Calculated properties

r2SCAN+rVV10 predicts that TiHf2S2Se4 [C2, no. 5] has a mean distance between the titanium site and the 6 closest atoms of 2.537 Å.